| Crystal | Symmetry | Functional | Remark | Result |
|---|---|---|---|---|
| Ru2Al3 | I4/mmm | optB88-vdW//rev-vdW-DF2 | - | Δ$_{f}$H at T = 298 K within the harmonic approximation -0.685 eV per atom |
| NiF$_{3}$ | R$\bar{3}$ | rev-vdW-DF2 | not checked against measurements; open d shells are described poorly without a U | enthalpy of formation at 298 K from solid Ni and F$_{2}$ gas at 1 bar (harmonic approximation) -1.653 eV per atom |
| ε-Ni$_{3}$N | - | optB88-vdW//rev-vdW-DF2 | not checked against measurements | enthalpy of formation at 298 K from solid Ni and N$_{2}$ gas at 1 bar (harmonic approximation) -0.016 eV per atom |
| V3P | P42/n | RPBE//rev-vdW-DF2 | not checked against measurements | Δ$_{f}$H at T = 298 K, harmonic, referenced to V(s) + black P -0.663 eV per atom |
| sigma-Ta$_{2}$Al | P4$_{2}$/mnm | r2SCAN+rVV10//rev-vdW-DF2 | - | Δ$_{f}$H at T = 298 K within the harmonic approximation -0.293 eV per atom |
| alpha-MoB | - | optB88-vdW//rev-vdW-DF2 | not checked against measurements | Δ$_{f}$H at T = 298 K within the harmonic approximation -0.461 eV per atom |
| Sc$_{5}$Cl$_{8}$ | C2/m | RPBE//rev-vdW-DF2 | not checked against measurements; has imaginary modes; open d shells are described poorly without a U | enthalpy of formation at 298 K from solid Sc and Cl$_{2}$ gas at 1 bar (harmonic approximation) -1.695 eV per atom |
| β1-V$_{2}$H | - | RPBE//rev-vdW-DF2 | not checked against measurements | enthalpy of formation at 298 K from solid V and H$_{2}$ gas at 1 bar (harmonic approximation) -0.097 eV per atom |